Computed values

crystal & symmetry & functional & rigidity modulus [GPa] & E [GPa] \\
\hline
RhFe$_{2}$ & I4/mmm, no. 139 & r²SCAN & 92 & 239 \\
β-Ti3Au & Pm-3n & r²SCAN & 77 & 196 \\
nevskite (bismuth monoselenide) & P$\bar{3}$m1, no. 164 & r2SCAN+D4 & 17 & 44 \\
Cr$_{2}$AgNa$_{2}$O$_{8}$ & C2/m, no. 12 & r2SCAN+U & 19 & 51 \\
CuLi$_{5}$O$_{3}$ & Cccm, no. 66 & r²SCAN & 58 & 143 \\
Mn3F8 & P-1 & r2SCAN+U & 24 & 60 \\
Pd$_{5}$CoVMg & P4/mmm, no. 123 & GGA-PBEsol & 83 & 215 \\
chalcopyrite cadmium silicon arsenide & I$\bar{4}$2d, no. 122 & r2SCAN+rVV10 & 34 & 89 \\
WAlO$_{2}$Cl$_{4}$ & C2/m, no. 12 & r2SCAN+U+rVV10 & 33 & 80 \\
WSiB & P6$_{3}$mc, no. 186 & r²SCAN & 165.6 & 406 \\
MgSnSb2 & I-42d & r2SCAN+rVV10 & 18 & 47 \\
Mo$_{3}$VS$_{8}$ & P$\bar{6}$m2, no. 187 & r²SCAN & 27 & 67 \\
PtY$_{2}$As$_{2}$ & P6$_{3}$mc, no. 186 & r²SCAN & 45 & 117 \\
VNiSb & Pnma & r²SCAN & 48 & 126 \\
CoTh$_{2}$C$_{2}$ & I4/mmm, no. 139 & r²SCAN & 61 & 159 \\
Cs$_{4}$SiTe$_{4}$ & P$\bar{4}$3m, no. 215 & r²SCAN & 5 & 12 \\
CsRbSc6In6(NO2)2F40 & P-1 & r²SCAN & 17 & 41 \\
Pd$_{3}$Co$_{2}$Fe$_{11}$ & Pm$\bar{3}$m, no. 221 & r²SCAN & 78 & 204 \\
IrCo$_{5}$La$_{4}$ & C2/m, no. 12 & r²SCAN & 20 & 54 \\
AlHg$_{6}$AgTe$_{8}$ & P$\bar{4}$2m, no. 111 & r2SCAN+rVV10 & 14 & 38 \\
CrNaRb$_{2}$F$_{6}$ & Fm$\bar{3}$m, no. 225 & r2SCAN+U & 29 & 73 \\
MoMnKO$_{4}$F & C2/c, no. 15 & r²SCAN & 19 & 51 \\
Ba4Si23 & Pm-3n & r²SCAN & 43 & 109 \\
Sr2Au2SbAs & Pmmn & r2SCAN+rVV10 & 35 & 88 \\
PdNiP & P$\bar{6}$2m, no. 189 & r²SCAN & 28 & 81 \\
ordered Cs$_{0.5}$Na$_{0.5}$Au & R$\bar{3}$m, no. 166 & r2SCAN+rVV10 & 10.3 & 26.8 \\
AlInMnCrTi$_{4}$ & R3m, no. 160 & r²SCAN & 57 & 145 \\
ordered Na$_{0.5}$Li$_{1.5}$HgO$_{2}$ & Pm, no. 6 & r²SCAN & 15 & 39 \\
AlBe$_{2}$LiO$_{4}$ & I$\bar{4}$, no. 82 & r²SCAN & 103 & 257 \\
Ni$_{2}$FeGe$_{2}$As & Pnma, no. 62 & r²SCAN & 64 & 163 \\
yttrium oxyselenide (Y$_{2}$O$_{2}$Se) & I4/mmm, no. 139 & r2SCAN+rVV10 & 33 & 89 \\
Mn$_{2}$SiO$_{5}$ & P$\bar{1}$, no. 2 & r2SCAN+U & 71 & 181 \\